Task: estimate the BLYP result for a Ba$_2$SrAg(010) slab in Pnma (slab thickness = 5.5 Å).
Answer: density of states within about 0.2 eV of the Fermi energy 0.803 states/eV per atom

Task: estimate the hybrid DFT (HSE06) result for spinel zinc gallium oxide.
Answer: calculated max. energy gap near E$_F$ 4.409 eV and calculated energy gap between occupied and unoccupied states 4.409 eV

Q: What does DFT-PBEsol give for ordered Cd$_{0.25}$Hg$_{0.5}$Zn$_{0.25}$S in P3m1?
A: The stiffness matrix element C44 is 16.30 GPa, the Poisson's ratio (Hill) is 0.365, the polycrystalline P-wave velocity is 3.760 km s⁻¹, the v$_t$ (polycrystal) is 1.733 km s⁻¹ and the Θ$_D$ (elastic) is 202.7 K.

Q: What does HSE12s give for neutral O at an interstitial site (O$_{i}$) in V$_5$P$_3$N in P6$_3$/mcm (cell size N$_{atoms}$ = 36)?
A: The density of states within about 0.4 eV of the Fermi energy is 0.576 states/eV per atom.

Task: estimate the AM05 result for the (110) surface of TiCoNiCu in P4mm (8.4 Å film).
Answer: density of states within about 0.2 eV of the Fermi energy 0.845 states/eV per atom, spin polarisation near the Fermi level -19.24 % and maximum spin magnetic moment on a single atom 0.358 μB

Task: estimate the SOGGA result for TiSiC$_2$ in P-4m2.
Answer: polycrystalline shear modulus in the Voigt-Reuss-Hill approximation 53.05 GPa, polycrystalline Young's modulus (Hill) 145.8 GPa, stiffness matrix element C11 360.4 GPa and stiffness matrix element C12 70.09 GPa

Q: What does r2SCAN+D3(BJ) give for an isolated sheet of Hf$_2$TaSe$_3$Te$_3$ in Cm (layer number N = 1)?
A: The mean distance to the closest neighbouring atom is 2.695 angstrom, the thickness between the outermost atoms is 3.667 angstrom, the unit cell dimension a is 3.770 angstrom and the unit-cell parameter b is 19.59 angstrom.

Task: estimate the DFT (r2SCAN) result for a V$_4$CrCo(110) slab in P4/mmm (slab thickness = 8.2 Å).
Answer: surface energy γ 2.89 J m⁻²

Q: What does HSEsol give for W$_2$Co$_3$Pt$_4$ in C2/m?
A: The density of states within about 0.2 eV of the Fermi energy is 0.284 states/eV per atom, the spin polarisation near the Fermi level is -36.32 % and the maximum spin magnetic moment on a single atom is 1.860 μB.

Task: estimate the vdW-DF2 result for a LaPtSbO$_6$(11-20) slab in P312 (slab thickness = 7.9 Å) (remark: doubtful: it includes the strain energy of another functional's geometry).
Answer: surface energy γ 1.44 J m⁻²

Task: estimate the hybrid DFT (HSE06) result for a neutral O interstitial in TaSn2 in P3112 (27-atom cell, Ta-rich) (remark: doubtful: it includes the strain energy of another functional's geometry).
Answer: E$_f$ -0.83 eV

Q: What does HSEsol give for a Ni atom occupying a Mn lattice site (Ni$_{Mn}$) in L21 MnFe$_2$Al (1-in-8 replacement) (remark: not the ground state)?
A: The density of states within about 0.4 eV of the Fermi energy is 0.485 states/eV per atom, the spin polarisation near the Fermi level is -45.16 %, the M$_{tot}$ per cell is 62.21 μB and the maximum spin magnetic moment on a single atom is 2.907 μB.

Q: What does rSCAN give for a Cs$_3$H$_2$F(100) slab in I4/mmm (slab thickness = 10.8 Å)?
A: The electron affinity χ is 0.69 eV.

Q: What does hybrid DFT (HSE06) give for ordered Mg$_{0.4}$Cd$_{0.6}$S$_{0.2}$Te$_{0.8}$ in Imm2?
A: The enthalpy of formation is -0.81 eV per atom.

Task: estimate the BEEF-vdW result for a Zn atom occupying an Ag lattice site (Zn$_{Ag}$) in a sheet of Ag$_2$HfCl$_6$ (1-in-8 replacement) (remark: doubtful: it includes the strain energy of another functional's geometry).
Answer: energy of substitution 0.58 eV

Task: estimate the optB88-vdW result for a neutral Se monovacancy (V$_{Se}$) (site 3 of 6) in MgCd$_3$Zn$_2$Se$_6$ in P3m1 (48 atoms per supercell, pure elements as reference) (remark: doubtful: it includes the strain energy of another functional's geometry).
Answer: E$_f$ 2.17 eV

Q: What does DFT (r2SCAN) give for a neutral Ru vacancy (site 1 of 2) in TiRu3O8 in P2/m (48-atom cell)?
A: The avg. 1NN radial relaxation around the defect (+ outward, − inward) is 0.222 angstrom and the maximum host-atom displacement is 0.281 angstrom.

Task: estimate the DFT-PBEsol result for Ta substituting for Nb (site 1 of 2) in Hf2Nb3C5 in C2/m (1 in 9).
Answer: energy of substitution -0.20 eV

Task: estimate the rMS-RPBEl result for a neutral Cu-on-W antisite (Cu$_{W}$) (next to 4 Ag and 8 Al) in W$_2$Ag$_2$CuAl$_3$ in P4mm (cell size N$_{atoms}$ = 32).
Answer: density of states within about 0.4 eV of the Fermi energy 0.562 states/eV per atom

Q: What does DFT (r2SCAN) give for the (0001) surface of NpI$_3$ (neptunium(III) iodide) in P6$_3$/m (slab thickness = 6.8 Å) (remark: not the ground state)?
A: The ionization energy is 5.78 eV.

Q: What does TM give for a CaGaAl$_2$(001) slab in Pnma (slab thickness = 5.6 Å) (remark: doubtful)?
A: The density of states within about 0.2 eV of the Fermi energy is 0.460 states/eV per atom.

Task: estimate the PBEsol+U result for a Pd atom occupying a vanadium lattice site (Pd$_{V}$) in TaVO$_5$ in Pnma (1-in-4 replacement) (remark: doubtful: the moment doesn't fit the electron count, so bands are partly filled on this k-mesh).
Answer: M$_{tot}$ per cell 1.5 μB and maximum spin magnetic moment on a single atom 0.474 μB

Q: What does mBEEF give for Au$_2$InSn$_3$ in P-6m2?
A: The density of states within about 0.4 eV of the Fermi energy is 0.433 states/eV per atom.

Q: What does r2SCAN+D3(BJ) give for a Pt atom occupying a Ca lattice site (Pt$_{Ca}$) in CaSnO$_3$ (calcium metastannate) in R-3 (1-in-6 replacement)?
A: The M$_{tot}$ per cell is 2 μB and the maximum spin magnetic moment on a single atom is 1.327 μB.